First-principles data

DFT (PBEsol) gives Ni3Al4 (space group C2/m) a minimum atomic pair distance r_min of 2.375 Å.

DFT (PBEsol) gives Pd3Ni (space group No. 15) a minimum atomic pair distance r_min of 2.619 Å.